Simulation summary

According to HSE06-D3(BJ)//r2SCAN+rVV10, the etch step (*O)3SiF + HF(g) + NH3(g) → (*O)2SiF2 + *OH + NH3(g) (HF breaking the Si-O back bond, with NH3 as the proton's relay) on SiO2(101) (α-cristobalite) with a surface hydroxyl density of 4.9 nm⁻² in the form of single silanols (1.63 nm² cell) (remark: not checked against measurements; a better way to the gas may need less) has an energy change on desorption of the gaseous product of 0.62 eV.